V6IrPt (space group Pm-3, No. 200) / DFT (r2SCAN) / optical dielectric constant (real part, 633 nm) -8.1 / imaginary part of the dielectric function at 633 nm 41
SrLaCuSe3 (space group Pnma, No. 62) / r²SCAN+rVV10 shifted to the HSE06 gap / index of refraction for a-polarized light (589 nm) 2.91 / refractive index nb at 589 nm 2.98 / nc(589 nm) 2.88